cassiterite (tin dioxide), Ni at an interstitial site, defect charge +2, spin magnetic moment 2 μB by DFT-HSE06 => Ni self-force constant along the softest principal axis 7.1 eV/Å², intermediate principal on-site spring constant k_mid of nickel 13.6 eV/Å², on-site force constant of Ni along the stiffest direction 34.7 eV/Å²
cubic indium(III) oxide, Ni incorporated on the In sublattice, In site of S6 symmetry, q = -1, 2 unpaired electrons by DFT-HSE06 => Ni self-force constant along the softest principal axis 7.6 eV/Å², intermediate principal on-site spring constant k_mid of nickel 10.0 eV/Å², on-site force constant of Ni along the stiffest direction 10.0 eV/Å²